crystal	space group	case	functional	remark	result	measured
PNO2F6	C2/m	-2% biaxial strain in the (001) plane	r2SCAN+D3(BJ)	doubtful	hole mass (harmonic mean over directions) 8.700 m_e	-
BiSb5Se6Te3	P3m1	-	r2SCAN+D3(BJ)	-	hole mass (harmonic mean over directions) 0.308 m_e	-
C9H3BCl4F2N2	P-1	-	r2SCAN+D3(BJ)	doubtful	hole mass (harmonic mean over directions) 3.165 m_e	-
wurtzite CdTe	-	+2.4% shear strain between [11-20] and [1-100]	mTASK	-	hole mass (harmonic mean over directions) 0.342 m_e	unstrained CdTe (zincblende, F-43m): hole mass 0.66 m_e
MgTlAlTe4	I-4	-	r2SCAN meta-GGA	-	hole mass (harmonic mean over directions) 0.289 m_e; shear modulus (Hill average) 14.37 GPa; Young's modulus (Hill average) 36.40 GPa; elastic constant C11 37.57 GPa; elastic constant C12 21.29 GPa	-
Ca2SOCl2	C2	-	TASK	-	hole mass (harmonic mean over directions) 1.878 m_e	-
C6H12N3OP	R3m	at 2 GPa	MS1	-	hole mass (harmonic mean over directions) 1.957 m_e	-
C6N4	P21/c	+0.8% biaxial strain in the (010) plane	r2SCAN+D3(BJ)	doubtful	hole mass (harmonic mean over directions) 2.107 m_e	-
Cd2SiGeP3Bi	P1	-	r2SCAN meta-GGA	-	hole mass (harmonic mean over directions) 0.148 m_e	-
Si2H7N3O2	P-1	-	optB86b-vdW	doubtful	hole mass (harmonic mean over directions) 7.884 m_e	-
alpha-WCl6	-	at 6 GPa	HLE17	-	hole mass (harmonic mean over directions) 0.820 m_e	-
SrZrO3	Cmcm	at 2.5 GPa	r2SCAN meta-GGA	doubtful	hole mass (harmonic mean over directions) 1.821 m_e	-